Simulation summary

unsupported (100) thin film of I41/amd anatase TiO2 with a thickness of 8 metal-atom layers, 2×1 surface unit cell, area 72 Å², NH3 adsorbed on both sides, 4 on each by r2SCAN+rVV10 (remark: not checked against measurements) → vertical distance from cation layer 1 to cation layer 2, counted from the surface and averaged over the upper and lower faces 1.766 angstrom, vertical distance from cation layer 2 to cation layer 3, counted from the surface and averaged over the upper and lower faces 1.991 angstrom, vertical distance from cation layer 3 to cation layer 4, counted from the surface and averaged over the upper and lower faces 1.817 angstrom, vertical distance from cation layer 4 to cation layer 5, counted from the surface and averaged over the upper and lower faces 1.953 angstrom
clean Co(0001) surface, N atom (in C2H5N; bonded to 2 C, and to 2 Co of the surface) of the adsorbed product of the step NMe2* → MeN=CH2* + H* (earlier: NMe2 is adsorbed alone), θ = 1.19 nm⁻² by r2SCAN ΔSCF on r2SCAN+rVV10 geometries (remark: not checked against measurements; the product may have lower forms) → core-level N 1s binding-energy shift (relative to N bonded to H and 2 C in gaseous HNMe2, after adding the adsorbate-free surface's work function) -1.63 eV, initial-state part of the N 1s shift (relative to N bonded to H and 2 C in gaseous HNMe2, after adding the adsorbate-free surface's work function) 2.61 eV, final-state (screening) part of the N 1s shift (relative to N bonded to H and 2 C in gaseous HNMe2, after adding the adsorbate-free surface's work function) -4.24 eV
Si(100)-(2×1):H,OH with one of each on every dimer and all OH along the same edge of the row, Cl atom (in Cl4Si2; bonded to Si; one of 4 alike) of the adsorbed product of the step O-H* + O-Si(SiCl3)Cl2* → (O)2Si(SiCl3)Cl* + HCl (earlier: Si2Cl6 binds at O-H and loses Cl as HCl; SiCl3 = trichlorosilyl), θ = 0.85 nm⁻² by r2SCAN ΔSCF on r2SCAN+rVV10 geometries (remark: its lab check passed, but had no case like this; the surface is metastable, as it has a lower form; the product may have lower forms) → EB(Cl 2p3/2) (adsorbate-free surface E_vac = 0, calibrated to one experimental line) 204.82 eV
Ge(100)-(2×1) with coadsorbed SH and H (one pair per dimer, all SH along one edge of the dimer row), band of the symmetric C-H stretch of CH3 bonded to Si (3 modes per cell) at the reacting site after the step S-H* + SiMe3(NMe2) → S-SiMe3* + HNMe2, A_cell = 1.3 nm² by r2SCAN+rVV10 (remark: not checked against measurements; the product may have lower forms) → out-of-plane IR intensity per cell 4.5 km/mol